formula	symmetry	system	method	remark	result
ferroelectric lithium tantalate	R3c, No. 161	copper substitutional on tantalum	HSE06 hybrid DFT	this method missed its lab check on levels	ZPL position for electron capture by a center of charge -2 3.20 eV; Franck–Condon shift for electron capture at charge -2 1.05 eV; avg. phonon energy (e⁻ capture at q = -2) 86 meV; lower-bound Huang-Rhys factor for capture of an electron by the defect with charge -2 12.2; classical energy barrier to non-radiative electron capture by the defect in charge state -2 1.10 eV; emission peak energy for radiative electron capture in charge state -2 2.15 eV
amorphous Ga-Zn oxide (Ga:Zn = 1:5)	-	Ga atom (bonded to 4 O at 1.82 to 1.89 Å) (the higher in coupling of 2 such), defect-free, quenched sample 7	r²SCAN with semicore states	such values missed their lab check; a learned potential made the glass	gallium-71 quadrupolar coupling C_Q 14.1 MHz
4H-silicon carbide	P63mc, No. 186	vacancy-fluorine pair (v_Si–F_i), at the h site of Si, total magnetic moment 1 μ_B for q = 0 and 2 μ_B for q = -1	DD-r²SCAN	the spin is unsure; may be a broken-symmetry spin state; such values missed their lab check	free-to-bound emission linewidth at 0 K (electron capture in charge state 0) 0.28 eV; emission FWHM at 0 K for hole capture in charge state -1 0.38 eV
bilayer of HfSSe (S-Hf-Se from the bottom) in AbC CbA stacking	-	registry given bottom first, anions in caps	DFT-LDA	not checked against measurements	energy referenced to the AbC AcB stacking order 48.68 meV per unit cell; vertical separation between the closest atomic planes of neighboring layers 3.447 Å; electrostatic potential difference (vacuum above minus vacuum below) -153.0 mV
alpha-cristobalite SiO2 (101) surface, single silanol coverage 4.9 /nm²	-	reaction O-SbBr2* + H2O → O-SbBr(OH)* + HBr (co-reactant's ligand exchange; following O-H* + SbBr3 → O-SbBr2* + HBr; the grafted Sb is bonded to one O of the surface), in-plane supercell area 1.63 nm²	r²SCAN+rVV10	this method missed its lab check on barriers; a barrierless path may exist; a lower path may exist	forward reaction barrier from the adsorbed state 0.93 eV; relative energy of the transition state (zero = separated reactants) 0.17 eV; barrier for the back reaction of the adsorbed products 0.01 eV; energetic span δE, max(E_j − E_i) with state j after state i, desorption included 1.28 eV
gaseous Zn(vinyl)2	-	name: divinylzinc	binary-encounter-Bethe (BEB) theory on G0W0 levels//ωB97X-D3(BJ)	not checked against measurements	k_iz (Maxwellian, T_e = 2 eV) 4.2e-16 m³/s; k_iz (Maxwellian, T_e = 3 eV) 3.2e-15 m³/s; k_iz (Maxwellian, T_e = 5 eV) 1.9e-14 m³/s; k_iz (Maxwellian, T_e = 10 eV) 9.5e-14 m³/s
MgZn7Se8	F-43m	Nb on Zn's site, an ordered alloy, on the 4b site with 4 Se neighbours at a mean 2.47 Å	DD-RSH-CAM	-	d_min(Nb–Se), q = 0 2.58 Å; off-center distance of the Nb dopant, charge state 0 0.21 Å
β-Si3N4 (10-10), starting from the bare surface, with 3 O in place of 2 N at 0.8 per nm²	-	recoil ejection of Si from the surface, Si given 22.26 eV along the outward surface normal, 3 Si-N and 1 Si-O bonds to the rest of the surface, Δz = 2.20 Å below the highest atom, 1.32 nm² cell, 0 K, single run	r²SCAN molecular dynamics	-	silicon height increase Δh at 39.12 fs 3.56 Å; silicon height increase Δh at 49.34 fs 4.08 Å; silicon height increase Δh at 59.2 fs 4.50 Å; silicon height increase Δh at 74.84 fs 5.06 Å; silicon height increase Δh at 89.36 fs 5.51 Å; silicon height increase Δh at 107.17 fs 6.01 Å
Mo–O bond cleavage in MoO2(OH)-OMoO2OH (a cluster model of MoO3) by H3PO4 in aqueous solution	-	no further explicit waters, etchant at 1 mol/L, a path on which the metal first binds the new group	ωB97M-V/C-PCM//B3LYP-D4	this method missed its lab check; the metal has fewer neighbors than in many solids, so may react far more easily than its film; the metal may hold too few waters; ωB97M-V's barriers on metals are below measured ones; forms with a further bridge, which can be much lower, were left out	maximum Gibbs energy rise from the reactants or any minimum to a later transition state at 25 °C 44.2 kJ mol⁻¹; log10(k_Eyring/s⁻¹) per bond at 25 °C with 1 mol/L etchant 5.1
W on Ga's site with added H near the interface of amorphous Al2O3 on amorphous InGa3Zn2O8	-	6.4 Å into the amorphous InGa3Zn2O8 from interface 1	r2SCAN meta-GGA	one site in one model; this method missed its lab check	O-H bond distance, charge state +4 0.973 Å; ω_e of the O-H stretch, charge state +4 3553 cm⁻¹; anharmonic O–H stretching frequency, charge state +4 3306 cm⁻¹; harmonic O-D stretch wavenumber at charge state +4 2587 cm⁻¹; anharmonic O–D stretching-mode wavenumber (q = +4) 2457 cm⁻¹
an adlayer of CH3CH(CH2)CH3 on Al-terminated Ni2Al3(10-11)	-	1.21 nm² cell	rev-vdW-DF2	the surface itself rearranges; a forced packing, past saturation	work function at an adsorbate density of 7.4 nm⁻² 3.64 eV; average net Bader charge on each adsorbate at 7.4 nm^-2 -0.75 e
carbon (C)	Fd-3m, No. 227	molybdenum on a lattice site, charge +1, spin 1/2, about C2v symmetry, nucleus: C with 3 C at 1.50 to 1.54 Å and 1 Mo at 1.86 Å, 1.86 Å from the atom with the most spin, mean of 2 alike	HSE06 hybrid DFT	-	smallest-magnitude principal component of the carbon-13 HFC tensor -12.6 MHz; principal ¹³C hyperfine coupling constant of intermediate magnitude -12.8 MHz; largest-magnitude principal component of the carbon-13 HFC tensor -15.6 MHz; core-polarization contribution to the ¹³C isotropic hyperfine coupling constant 2.62 MHz
gas-phase ion-pair formation e⁻ + As(NH2)(OtBu)2 → As(NH2)(OtBu)⁺ + OtBu⁻ + e⁻	-	-	ωB97M-V//ωB97X-D3(BJ)	not checked against measurements	0 K thermochemical threshold energy 7.79 eV
monoclinic zirconia	-	carbon-calcium pair (C_O–Ca_Zr), charge -1, spin 1/2, on the O site with 3 Zr at a mean 2.09 Å, about C1 symmetry, nucleus: Zr with 7 O at 2.05 to 2.27 Å, 3.13 Å from the atom with the most spin	HSE06 hybrid DFT	the isotropic part is numerically unsure by about 3 MHz; the isotropic part lacks core polarization	⁹¹Zr isotropic hyperfine coupling constant -16.0 MHz
the gas-phase dissociative electron attachment e⁻ + S(NHMe)(NEtMe) → S(NHMe) + NEtMe⁻	-	-	PBE0-D3(BJ)//ωB97X-D3(BJ)	not checked against measurements	0 K thermochemical threshold energy 1.51 eV
amorphous In-Ga oxide (In:Ga = 1:5)	-	Ga atom (bonded to 4 O; to 5 O without the defect; 2.06 Å from the defect) at an O vacancy (charge +2; the missing O was bonded to 3 Ga; nearest metals Ga at 2.1 Å, Ga at 2.4 Å, Ga at 3.0 Å, Ga at 3.1 Å and Ga at 3.6 Å)	HSE06 on r²SCAN geometries	such values missed their lab check; a learned potential made the glass; includes a lasting rearrangement of the glass	gallium-71 quadrupolar coupling C_Q -25.9 MHz
amorphous indium gallium oxide with an atomic In:Ga ratio of 1:1	-	O atom (neighbours Ga at 1.85 Å (which has 4 O), Ga at 1.88 Å (5 O), In at 2.21 Å (5 O); 3.9 Å from the defect) at an O vacancy (charge +2; the missing O was bonded to 2 In and 1 Ga; nearest metals In at 2.1 Å, In at 2.7 Å, Ga at 3.0 Å, Ga at 3.0 Å and Ga at 3.2 Å)	r²SCAN ΔSCF	not checked against measurements; a learned potential made the glass; includes a lasting rearrangement of the glass; without the cell's charged background, about 0.2 eV higher per unit of positive charge	ΔE_B(O 1s) with respect to the pristine-film O average -0.02 eV
amorphous gallium zinc oxide with an atomic Ga:Zn ratio of 5:1	-	Ga atom (neighbours O at 1.86, 1.87, 1.92 and 1.93 Å; H at 1.74 Å; nearest metal Ga at 2.89 Å; 1.74 Å from the defect) at an O vacancy holding one H (charge 0; as H on metal; the missing O was bonded to 2 Ga and 2 Zn; nearest metals Zn at 1.8 Å, Ga at 1.9 Å, Ga at 2.0 Å, Zn at 2.2 Å and Ga at 3.3 Å)	LAK on r²SCAN geometries	a learned potential made the glass; it may ionize in a larger cell; this form is never the stable one in HSE06	s-like net spin within the atom's PAW radius 0.011 electrons; spin-up minus spin-down p occupancy of the atom's PAW sphere 0.015 electrons; d spin density integrated over the atom's PAW sphere 0.005 electrons
bare NiSi(010), in the setting Pnma, whose b is the shortest axis	-	surface Si atom (bonded to 4 Ni and Si, and to N of the adsorbate; 0.1 Å above the adsorbate-free surface's top heavy atom) beside intact adsorbed SiH3(NEt2), coverage 0.89 per nm²	RPBE ΔSCF on r²SCAN+rVV10 geometries	its lab check passed, but had no case like this; the thin slab distorts; the surface is metastable, as it has a lower form	Si 2p3/2 core-level binding energy (CLBE, Fermi-level reference, aligned to one measured peak) 100.25 eV; Si 2p3/2 CLS relative to the substrate component 0.57 eV
reaction Sc(N(CH3)2)3* → Sc(N(CH3)2)2* + N(CH3)2* on Al/Sc-terminated Al3Sc(111) precovered with 10.3 Sc per nm²	-	slab cell with a surface area of 2.03 nm²	harmonic transition-state theory on RPBE//rev-vdW-DF2	may be too fast, as any rise to the separated fragments isn't counted	log10 of the forward rate constant in s⁻¹ at 200 °C 5.6; log10 of the forward rate constant in s⁻¹ at 300 °C 6.8; log10 of the forward rate constant in s⁻¹ at 400 °C 7.6; log10 of the reactive sticking probability at 300 °C 0.0
gas-phase dissociative electron attachment e⁻ + PdCl2(cod) → PdCl2⁻ + cod	-	cod: 1,5-cyclooctadiene	B2GP-PLYP-D3(BJ)//ωB97X-D3(BJ)	not checked against measurements	0 K thermochemical threshold energy -1.01 eV
single Mg adatom at a close-packed step of Pt(100)	-	-	r²SCAN+rVV10	the program warned about an electronic state	distance to the nearest Pt atom at the step's foot 2.63 Å; adatom Bader charge at the step's foot 1.56 e; unsigned Hirshfeld atomic spin moment at the foot of the step 0.00 μB
short-circuited metal-ferroelectric-metal stack of orthorhombic Pca2_1 HfO2(001) with NiO2-terminated LaNiO3(001) on both sides	-	thickness 8 cation planes, electrode cubic perovskite LaNiO3 matched to the film lattice, ideal abrupt monodomain model, polarization measured from the cubic fluorite reference	r²SCAN+rVV10	this method missed its lab check; the electrode is strained by up to 6.6%; an electrode reconstructed; sensitive to spin; a band edge is near the Fermi level in r2SCAN+rVV10, so carriers may spill into the film; includes any change in the interface's bonding	Φ_n(P away from electrode) − Φ_n(P toward electrode) 0.18 eV; λ_eff 0.015 Å
beta-Ga2O3	C2/m	Be on Ga's site next to Hf on Ga's site, charge +1, spin 1/2, on the Ga site with 4 O at a mean 1.84 Å and the Ga site with 6 O at a mean 2.00 Å, about C1 symmetry, nucleus: Ga with 6 O at 1.91 to 2.11 Å, 2.11 Å from the atom with the most spin	r²SCAN on HSE06 geometries	-	e²qQ/h for ⁶⁹Ga 21.1 MHz; ∫(ρ↑ − ρ↓) dV over the atom's Voronoi cell -0.007 electrons
O vacancy close to the Ge(001)/GeO2 interface	-	site in the amorphous GeO2 film, 2.7 Å off interface 1, CN = 2 (Ge)	r2SCAN meta-GGA	one site in one model; shallow levels aren't counted	stable charge state throughout the Ge band gap 0.00 e
wurtzite aluminum nitride	P63mc, No. 186	magnesium-magnesium pair (Mg_Al–Mg_Al), charge +1, spin 3/2, about C1 symmetry, nucleus: N with 3 Al at 1.90 to 1.93 Å and 1 Mg at 2.12 Å, 3.27 Å from the atom with the most spin	DD-PBE0 on HSE06 geometries	-	a_iso(¹⁴N) 4.91 MHz; ¹⁴N anisotropic hyperfine constant b (A∥ = a + 2b) 9.64 MHz; ¹⁴N nuclear quadrupole coupling constant 4.81 MHz; ∫(ρ↑ − ρ↓) dV over the atom's Voronoi cell 0.610 electrons
the reactant complex of the gas-phase protolysis Ru(NH2)2Cl2 + NH3 → Ru(NH2)3Cl + HCl	-	singlet	ωB97M-V//ωB97X-D3(BJ)	not checked against measurements	relative enthalpy ΔH at 298 K (isolated reactants taken as zero) -137.9 kJ mol⁻¹
excess chlorine atom in a-Ta4N	-	in one cell, at the highest saddle of the easiest endless path, with nearby atoms Ta 2.47, Ta 2.47, Ta 2.49, Ta 2.51, Ta 2.62, Ta 2.98 Å away, without zero-point energy	r2SCAN meta-GGA	not checked against measurements; a most stable site has a host atom moved to another place, and a lower one may have been missed; for H in metallic glasses such barriers are mostly above the measured ones; a learned potential made the glass	activation energy for diffusion 2.67 eV
NH3* → NH2* + H* on Al/Ni-terminated NiAl(110) with 6.4 preadsorbed NH per nm²	-	slab cell with a surface area of 0.94 nm²	rev-vdW-DF2	-	N-H bond length in the transition state (breaking bond) 1.54 Å; TS imaginary mode frequency with a frozen slab (absolute value) 985 cm⁻¹; total net Bader charge of the adsorbed species in the TS geometry -0.59 e; E_ZPE(TS) − E_ZPE(IS) -0.24 eV
gaseous Zr(SiH3)Cl3	-	name: trichloro(silyl)zirconium	G0W0@ωB97X-D3(BJ)//ωB97X-D3(BJ)	not checked against measurements	ionisation energy of occupied level 1, counted from the highest, degenerate levels grouped 9.7 eV; ionisation energy of occupied level 2, counted from the highest, degenerate levels grouped 12.2 eV; ionisation energy of occupied level 3, counted from the highest, degenerate levels grouped 12.3 eV; ionisation energy of occupied level 4, counted from the highest, degenerate levels grouped 12.6 eV; ionisation energy of occupied level 5, counted from the highest, degenerate levels grouped 12.7 eV; ionisation energy of occupied level 6, counted from the highest, degenerate levels grouped 12.9 eV
aqueous HF2⁻ etching of the Si-O bond of Si(CH3)2-O in the ring cluster Si(CH3)2O(SiH2O)2 (model of a low-k organosilicate dielectric)	-	3 additional explicit water molecules, 1 M etchant, associative mechanism	ωB97M-V/C-PCM//B3LYP-D4	this method missed its lab check; the change with temperature is unreliable	log10(k_Eyring/s⁻¹) per bond at 80 °C with 1 mol/L etchant -2.5
COOH on the Ru(0001) surface at a cod precoverage of 1.3 molecules nm⁻²	-	1.59 nm² cell, cod: 1,5-cyclooctadiene	optB88-vdW//rev-vdW-DF2	the same calculation in rev-vdW-DF2 missed its lab check on clean surfaces	formation energy relative to H2O(g), CH4(g) and H2(g) 0.81 eV